Calculated properties

We ran rev-vdW-DF2 on r2SCAN+rVV10 geometries on the reaction Si-O + H2O → Si-OH + H-O of one molecule with one Si-O bond in low-density SiO₂ glass (at one 1.61 Å bond picked as typical, with the attacked Si bonded to 4 O, and the leaving O to 2 Si at an angle of 146° to the bond) (remark: the same calculation in r2SCAN+rVV10 missed its lab check on reaction energies; the glass is a bond-switching model) and found that its reaction energy (from the free gas and the empty glass, negative if favourable) is 0.27 eV.
We ran r2SCAN + T-matrix and Boltzmann transport on interstitial Fe in bixbyite In2O3 (Ia-3) (charge +3, 5 unpaired electrons, no free-carrier scattering, 1e20 defects/cm³) (remark: this method missed its lab check on dopants that give free carriers; the defect's scattering is probably a little low; leaves out scattering by the defect's spin or reorientation) and found that its lattice thermal conductivity at 300 K (with only the defect's force-constant change, as if it had no mass) is 6.77 W/(m K).
We ran r2SCAN+rVV10 on Co3/Al(111) (lowest form found, unreacted with the surface) (remark: this method missed its lab check; rests on an intact structure that is metastable against reacting with the surface) and found that its binding energy per atom against isolated adatoms (positive if bound) is 0.58 eV, its energy to detach one atom as an isolated adatom is 1.09 eV and its binding energy per atom against free atoms (positive if bound) is 3.74 eV.
When the EI fragmentation Sn(OH)₄ + e⁻ → [OH]⁺ + Sn(OH)₃ + 2e⁻ (gas phase) is calculated with CCSD(T)//ωB97X-D3(BJ) (remark: not checked against measurements), the thermochemical threshold energy at 0 K is 16.81 eV.
When an O atom (bonded to 1 In and 2 Ga; 3.42 Å from the defect) at an O vacancy holding two H (charge +2; as one H on metal and a hydroxyl; the missing O was bonded to 1 In and 2 Ga; nearest metals Ga at 1.7 Å, Ga at 2.2 Å, In at 2.4 Å, In at 3.2 Å and Ga at 3.4 Å) in amorphous In-Ga-O with In:Ga = 3:1 is calculated with DFT-r2SCAN (remark: not checked against measurements; a learned potential made the glass; includes a lasting rearrangement of the glass; without the cell's charged background, about 0.2 eV higher per unit of positive charge; with the core hole its sign may differ), the initial-state O 1s binding-energy shift (relative to its element's mean in the defect-free film) is -0.10 eV and the initial-state O 1s binding-energy shift (relative to the same atom without the defect) is 0.19 eV.
When interstitial carbon neighboring a nitrogen interstitial defect (Cᵢ–Nᵢ) in 4H-silicon carbide (4H polytype, charge +1, Cs symmetry, atom: the defect's N, with 1 C and 3 Si as neighbours) is calculated with DFT-r2SCAN, the single-atom (Einstein) wavenumber (stiffest axis, with all other atoms held) is 905 cm-1, the single-atom (Einstein) wavenumber (middle axis, with all other atoms held) is 727 cm-1 and the single-atom (Einstein) wavenumber (softest axis, with all other atoms held) is 650 cm-1.
We ran r2SCAN+rVV10 on the reaction O-H* + InMe3 → O-InMe2* + CH4 (first ligand exchange) on hydroxylated MgO(111), with 13.1 bridging OH per nm² (0.91 nm² cell) and found that its H-C distance at the transition state (a bond that the reaction forms) is 1.51 Å, its In-O distance at the transition state (a bond that the reaction forms) is 2.34 Å, its O-H distance at the transition state (a bond that the reaction breaks) is 1.18 Å, its In-C distance at the transition state (a bond that the reaction breaks) is 2.59 Å and its lower bound on the transition state's imaginary frequency is 1081 cm-1.
When ZrO₂ in the monoclinic P21/c phase (clamped to the polar phase's (111) plane at +2% biaxial strain, in its own lowest orientation) is calculated with r2SCAN+rVV10, the mean Bader charge of Zr is 2.68 e and the mean Bader charge of O is -1.34 e.
We ran PBEsol on HSE06 geometries on interstitial germanium (Geᵢ) in zinc-blende Si₀.₅Ge₀.₅ (an ordered alloy, charge +1, spin 1/2, about Cs symmetry, nucleus: Ge with 4 Ge at 2.44 to 2.60 Å and 1 Si at 2.47 Å, part of the defect, 2.47 Å from the atom with the most spin) (remark: this charge is never the stable one) and found that its net spin on the atom (in its Voronoi cell) is 0.037 electrons.
When gaseous Hf(EtCp)(NMe2) (name: (dimethylamido)(ethylcyclopentadienyl)hafnium) is calculated with PBE0-D3(BJ)//ωB97X-D3(BJ), the electronic energy of the triplet relative to the singlet is 0.06 eV.
When a surface N atom (bonded to 2 H and Si, and to Al of the adsorbate; donating an H bond to N; level with the adsorbate-free surface's top heavy atom; one of 2 alike) beside the adsorbed product of the step N-H* + AlMe2(OiPr) → N-AlMe(OiPr)* + CH4 on β-Si₃N₄(0001) slab terminated by 6.0 NH₂ and 6.0 NH per square nanometer of surface (coverage 0.67 per nm²) is calculated with HSE06 ΔSCF on r2SCAN+rVV10 geometries (remark: its lab check passed, but had no case like this; the product may have lower forms), the core-level N 1s binding energy (from the vacuum level of the adsorbate-free surface, calibrated to one measured line) is 402.74 eV and the core-level N 1s binding-energy shift (relative to the substrate's own line) is 2.30 eV.
When the water-solvated [Cu(C₂H₆O₇P₂)(H₂O)₃] complex (square pyramidal, doublet, ligand bound by 2 phosphoryl O, protonated at alcohol O and phosphoryl O ×2; ligand, in any protonation state: 1-hydroxyethane-1,1-diphosphonate) is calculated with ωB97M-V/SMD//B3LYP-D4 with no outer waters, the intrinsic atomic orbital charge on Cu is 1.45 e, the intrinsic atomic orbital charge on the 1-hydroxyethane-1,1-diphosphonate ligand is -1.64 e, the mean intrinsic atomic orbital charge per water ligand is 0.06 e, the intrinsic atomic orbital charge on the most positive H is 0.442 e and the spin population on Cu is 0.77.
We ran r2SCAN+rVV10 on the reaction O-H* + MoO2Cl2 → O-MoO2Cl* + HCl at a full inhibitor layer of butylamine (bound by BuNH2 + OH* → C4H10N* + H2O; 3.6 per nm²) on amorphous Al₂O₃ with 7.2×10¹⁴ OH/cm² (1.11 nm² cell) (remark: not checked against measurements; one patch of a glass that a learned potential made; the separated products may be too high; the slab has a lower form) and found that its reaction energy (from the separated reactants to the separated products) is -0.29 eV.
When HfO₂:Er (18.8 cat%) in the monoclinic P21/c phase with compensating V_O on 4.69% of sites (stress-free, one quasi-random Hf26Er6O61 cell) is calculated with r2SCAN+rVV10 (remark: not checked against measurements), the Hill bulk modulus is 185 GPa and the Hill shear modulus is 90 GPa.
We ran RPBE//rev-vdW-DF2 on CCHC adsorbed on the Co (0001) facet (remark: the same calculation in rev-vdW-DF2 missed its lab check) and found that its formation energy (against CH4(g) and H2(g)) is 5.29 eV.
When a Zn atom (bonded to 4 O; to 5 O without the defect; 2.38 Å from the defect) at an O vacancy holding one H (charge +1; as H on metal; the missing O was bonded to 2 In and 2 Zn; nearest metals Zn at 2.0 Å, In at 2.3 Å, Zn at 2.4 Å, In at 2.5 Å and Zn at 2.9 Å) in amorphous indium gallium zinc oxide with an atomic ratio of In:Ga:Zn = 5:1:6 is calculated with DFT-r2SCAN (remark: such values missed their lab check; a learned potential made the glass), the quadrupole coupling C_Q of ⁶⁷Zn is 47.3 MHz and the field-gradient asymmetry η is 0.38.